Simulation summary

compound	case	method	remark	ΔE_ads for the molecularly adsorbed state (negative = stable) [eV]
clean W(110) surface	H2 adsorbed on a full inhibitor layer of trimethylamine (bound by NMe3 → C3H8N* + ½ H2; 3.4 per nm²), 1.48 nm² cell	rev-vdW-DF2//r²SCAN+rVV10	r2SCAN+rVV10 missed its lab check on layers' densities and losses	-0.05
bare Cu(111)	tricarbonyl(1,3-cyclohexadiene)ruthenium adsorbed on a full inhibitor layer of aniline (bound by aniline → C6H6N* + ½ H2; 5.4 per nm²), 1.48 nm² cell	rev-vdW-DF2//r²SCAN+rVV10	not checked against measurements	-0.40
clean TiN(100)	tris(methylcyclopentadienyl)yttrium adsorbed on a full inhibitor layer of butanethiol (bound by BuSH → C4H9S* + ½ H2; 5.6 per nm²), 1.78 nm² cell	rev-vdW-DF2//r²SCAN+rVV10	not checked against measurements; its electronic state is in doubt; the reference layer relaxed to a lower form	-0.48
amorphous SiO2 film surface with an areal OH density of 4.1/nm²	dicarbonyl(cyclopentadienyl)(ethyl)ruthenium adsorbed on a full inhibitor layer of bis(dimethylamino)dimethylsilane (bound by SiMe2(NMe2)2 + H* → SiC4H12N* + C2H7N; 2.1 per nm²), 1.45 nm² cell	rev-vdW-DF2//r²SCAN+rVV10	not checked against measurements; one patch of a glass that a learned potential made; the slab has a lower form	-0.72
amorphous Al2O3 bearing 7.2 fluorine atoms per square nanometer	(1-ethyl-1,4-cyclohexadiene)(ethylbenzene)ruthenium adsorbed, 1.11 nm² cell	optB88-vdW//r²SCAN+rVV10	not checked against measurements; one patch of a glass that a learned potential made; the slab has a lower form	-1.65
β-Si3N4(0001) with 6.0 OH and 6.0 NH per nm², carrying the product of Mo(cht)(CO)3 → Mo(cht)(CO)2* + CO	H2 adsorbed, 1.50 nm² cell	ωB97M-V//r²SCAN+rVV10	not checked against measurements; the precursor's own reaction is doubtful; the slab has a lower form	-0.09
amorphous HfO2 film surface with an areal OH density of 6.7/nm²	HfCl4 adsorbed on a full inhibitor layer of acetylacetone (enol) (bound by Hacac + OH* → C5H7O2* + H2O; 3.3 per nm²), less one molecule per cell,, 1.19 nm² cell	r²SCAN+rVV10	not checked against measurements; one patch of a glass that a learned potential made	-1.38
clean Mo(110) surface	MoCl5 adsorbed on a full inhibitor layer of benzoic acid (bound by PhCOOH → C7H5O2* + ½ H2; 2.0 per nm²), less one molecule per cell,, 1.54 nm² cell	r²SCAN+rVV10	not checked against measurements; the adsorbed precursor has a lower state, perhaps behind a barrier	-6.78
bare Ru(0001)	imidazole adsorbed, 1.01 nm² cell	optB88-vdW//r²SCAN+rVV10	not checked against measurements	-1.55
hydroxylated monoclinic ZrO2(-111), with 4.5 bridging OH per nm², carrying the product of O-H* + MoCp2H2 → O-MoH2(C5H5)* + CpH	H2 adsorbed, 1.33 nm² cell	r²SCAN+rVV10	not checked against measurements	-0.16
adsorbate-free Ge(100) with p(2×2) dimer buckling	(tert-butyl)phosphine adsorbed, 1.28 nm² cell	HSE06-D3(BJ)//r²SCAN+rVV10	not checked against measurements	-1.70
Cu2O(100) with 5.6 bridging OH per nm² (a model of copper's native oxide), carrying the product of O-H* + WF6 → O-WF5* + HF	H2 adsorbed, 1.43 nm² cell	rev-vdW-DF2//r²SCAN+rVV10	not checked against measurements	-0.07
Si0.5Ge0.5(100) terminated with OH on the Si atom and H on the Ge atom of every dimer, on alternate sides of the row	HfCl4 adsorbed on a full inhibitor layer of (dimethylamino)trimethylsilane (bound by SiMe3(NMe2) + H* → SiC3H9* + C2H7N; 3.3 per nm²), less one molecule per cell,, 1.22 nm² cell	ωB97M-V//r²SCAN+rVV10	not checked against measurements; one random arrangement of the alloy	-1.34
bare Ir(111)	MoCl5 adsorbed on a full inhibitor layer of (dimethylamino)trimethylsilane (bound by SiMe3(NMe2) → SiC5H14N* + ½ H2; 1.9 per nm²), less one molecule per cell,, 1.59 nm² cell	r²SCAN+rVV10	not checked against measurements	-4.37
amorphous MoO3 with an OH density of 4.1 nm⁻², as a model of native Mo oxide	H2 adsorbed on a full inhibitor layer of butylphosphonic acid (bound by BuPO3H2 + OH* → PC4H10O3* + H2O; 3.4 per nm²), 1.46 nm² cell	ωB97M-V//r²SCAN+rVV10	r2SCAN+rVV10 missed its lab check on layers' densities and losses; one patch of a glass that a learned potential made; the reference surface relaxed to a lower form	-0.09
hydroxylated rutile SnO2(110), with 4.7 terminal OH and 4.7 bridging OH per nm²	MoCl5 adsorbed, 1.29 nm² cell	HSE06-D3(BJ)//r²SCAN+rVV10	not checked against measurements; includes a surface proton's move; sensitive to the slab's thickness	-2.31
bare cubic TaN(100), distorted	tetrakis(dimethylamido)hafnium adsorbed on a full inhibitor layer of ethanol (bound by EtOH → C2H5O* + ½ H2; 7.8 per nm²), less one molecule per cell,, 1.54 nm² cell	optB88-vdW//r²SCAN+rVV10	not checked against measurements; its electronic state is in doubt; the ideal slab's distortion is peculiar to this cell	-0.89
w-CoO(0001) with a bridging OH density of 5.7 × 10¹⁴ cm⁻² (Co native oxide model)	Mo(C6H6)2 adsorbed, 1.40 nm² cell	optB88-vdW//r²SCAN+rVV10	not checked against measurements; a structure isn't fully relaxed; this method nearly closes the oxide's gap	-0.87